DFT results

| Crystal | Symmetry | System | Theory | Remark | Epl of the lowest plasmon mode (best-conducting or average polarization) [eV] |
|---|---|---|---|---|---|
| HgPb2Sb2 | R-3m | wavelength: 633, thickness: 10 | r²SCAN, for the best-conducting or the mean polarisation | - | 12.70 |
| SrMn3Al9 | C2/m | - | r²SCAN, for the best-conducting or the mean polarisation | above a zero of ε1 at 0.95 eV that is too damped to count | 15.67 |
| TiTeS | P3m1 | - | r²SCAN+rVV10, for the best-conducting or the mean polarisation | above a zero of ε1 at 0.31 eV that is too damped to count | 5.85 |
| Ti2InN | P63/mmc | - | r²SCAN, for the best-conducting or the mean polarisation | above a zero of ε1 at 0.75 eV that is too damped to count | 14.45 |
| Zr3Se | P42/n | - | r²SCAN+D4, for the best-conducting or the mean polarisation | above a zero of ε1 at 1.00 eV that is too damped to count | 18.66 |
| Ti4SiC2 | Cmcm | - | r²SCAN, for the best-conducting or the mean polarisation | above a zero of ε1 at 1.43 eV that is too damped to count | 20.17 |
| Na3Cd4 | Immm | - | r²SCAN+rVV10, for the best-conducting or the mean polarisation | - | 7.87 |
| FeCoB | Fmmm | - | r²SCAN, for the best-conducting or the mean polarisation | above a zero of ε1 at 2.13 eV that is too damped to count | 23.77 |
| Cu6AlGe | Pmm2 | - | r²SCAN, for the best-conducting or the mean polarisation | - | 16.89 |
| TaNiGe | Pnma | - | r²SCAN, for the best-conducting or the mean polarisation | above a zero of ε1 at 1.23 eV that is too damped to count | 20.81 |
| Sc2N | R-3m | - | r²SCAN, for the best-conducting or the mean polarisation | above a zero of ε1 at 2.45 eV that is too damped to count | 12.59 |
| HfCuGe2 | P4/nmm | - | r²SCAN, for the best-conducting or the mean polarisation | above a zero of ε1 at 1.81 eV that is too damped to count | 18.10 |